Computed values

At the DD-RSH-CAM with spin-orbit coupling level, Cd2OF2 [P-3m1] shows a theoretical DD-RSH-CAM minimum direct gap minus fundamental gap of 0.02 eV.
According to DD-RSH-CAM with spin-orbit coupling, CdAlAsSe [R3m] has a theoretical DD-RSH-CAM minimum direct gap minus fundamental gap of 0.00 eV.